Task: estimate the r2SCAN-D4/SMD//B3LYP-D4 result for the aqueous cleavage of the Zn-O bond of Zn(OH)(H₂O)₂-OIn(OH)₂(H₂O) (a cluster model of an oxide of In, Ga, Zn or Sn, such as IGZO or ITO) by oxalic acid (3 further explicit waters, etchant at 1 mol/L, a path on which the metal first binds the new group) (remark: this method missed its lab check; the metal has fewer neighbors than in many solids, so may react far more easily than its film; the metal may hold too few waters; ωB97M-V's barriers on metals are below measured ones; forms with a further bridge, which can be much lower, were left out).
Answer: ΔG‡(25 °C, largest rise from reactants or any earlier minimum) 30.4 kJ mol⁻¹ and decadic logarithm of the Eyring–Polanyi rate per bond in s⁻¹ at 25 °C with etchant at 1 mol dm⁻³ 7.5

Q: What does harmonic transition-state theory on r2SCAN+rVV10//rev-vdW-DF2 give for the surface reaction RuH₂(PF₃)₄_ads → RuH₂(PF₃)₃_ads + PF₃_ads on Ru(0001) with an O precoverage of 7.5 × 10¹⁴ atoms/cm² (1.59 nm² cell) (remark: the same calculation in rev-vdW-DF2 missed its lab check on clean surfaces' barriers; an adsorbed state may be short-lived; it may split as it lands; an earlier saddle may be higher; may be too fast, as any rise to the separated fragments isn't counted; further bonds break past the saddle)?
A: The log10(k_f/s⁻¹) at 200 °C is 9.6, the log10(k_f/s⁻¹) at 300 °C is 10.1 and the log10(k_f/s⁻¹) at 400 °C is 10.4.